First-principles data

With r2SCAN meta-GGA, we obtain for Fe₅Co₄Ge (space group R3̄m) a net magnetic moment of 2.00 μB/atom.

With r2SCAN meta-GGA, we obtain for Al₂MoO₆ (space group P4₂/mnm) (gap: HSE06, wavelength: 589, thickness: 500) a theoretical Kane energy of the transition across the least direct gap of 0.00 eV.

With HSE06 hybrid DFT, we obtain for CsTlF₄ (space group Pbcm) a theoretical band gap of 4.57 eV.

Calculations on a Ti₄MoIr₃(103) slab (space group I4/mmm) with r2SCAN meta-GGA yield a surface energy of 2.59 J/m2.

With r²SCAN+rVV10, we obtain for Y₄CuTe₃ (space group R3̄m) a net magnetic moment of 0.00 μB/atom.

Calculations on CaSb₂H₂F₁₄ (space group P2₁/c) with HSE06 hybrid DFT yield a theoretical band gap of 7.53 eV.

With r²SCAN+D4, we obtain for LiPH₂S₂ (space group C2/m) a bulk modulus of 13 GPa.

Calculations on LiDy₂Ir₂ (space group Immm) with r2SCAN meta-GGA yield a density of 12.15 g/cm³, an energy above competing phases of -18 meV/atom and a states at Fermi level of 0.35 per eV per atom.

With r²SCAN+rVV10, we obtain for Sr₃(BO₃)₂ (space group R3̄c) a formation energy of -3.15 eV/atom.

Calculations on ZnHf6N3 (space group P21/m) with r²SCAN+rVV10 yield an elongation of the equilibrium shape of 1.05, a flatness of the equilibrium shape of 1.13, a share of the equilibrium shape on its main form of face of 17.3 %, a mean surface energy of the equilibrium shape of 2.23 J/m², a formation energy of a 5 nm particle of -0.986 eV per atom and a sphericity of the equilibrium shape of 0.94.

With r²SCAN+rVV10, we obtain for HfTe5 (space group Cmcm) a formation energy of -0.50 eV/atom.

Calculations on a single fluorine impurity atom in TiVC₂ (space group R3̄m) with r2SCAN meta-GGA yield a heat of solution of F on C's site of -3.64 eV, a heat of solution of F on C's site at saturation of 0.58 eV and a change of volume by one atom of F on C's site of 5.0 Å³.

Calculations on Hf₁₅SiO₃₂ (space group P1) with HSE06 hybrid DFT yield a theoretical band gap of 5.89 eV.

Calculations on Ag(C₄H₆N₂S)(NO₃) (space group P1̄) with r²SCAN+rVV10 yield a net magnetic moment of 0.00 μB/atom.

With r2SCAN meta-GGA, we obtain for Sc₃AlO₆ (space group R3̄) a net magnetic moment of 0.00 μB/atom.

Calculations on SrNi2(PO4)2 (space group P-1) with r²SCAN+U yield a net magnetic moment of 0.00 μB/atom.

Calculations on a cubic SrMn₇O₁₂(110) slab with r2SCAN meta-GGA yield a surface energy of 1.18 J/m2.

With r2SCAN meta-GGA, we obtain for Lu3SeS2 (space group P-3m1) a density of 9.16 g/cm³, an energy above competing phases of 17 meV/atom, a cohesive energy of 5.54 eV/atom and a states at Fermi level of 0.44 per eV per atom.

Calculations on a MoPt₃Si₄(001) slab (space group Pnma) with r2SCAN meta-GGA yield a surface energy of 1.76 J/m2.

With r2SCAN meta-GGA, we obtain for a Nb₂MoB₂(100) slab (space group P4/mbm) a work function of 4.01 eV.

Calculations on MgGa₂SnN₄ (space group I4̄) with r2SCAN meta-GGA yield a formation energy of -0.54 eV/atom.

Calculations on Mo₃Rh₄ (space group Cmcm) with r2SCAN meta-GGA yield a net magnetic moment of 0.00 μB/atom.

With r2SCAN meta-GGA, we obtain for a neutral Se vacancy in Tm4SnSe3 (space group I4/mmm) (remark: 4f moments left out) a change of the net moment by a vacancy of 0.00 μB.

With r²SCAN+rVV10, we obtain for La₄Pt₃Te (space group Cmcm) a volume of 27.2 Å³/atom.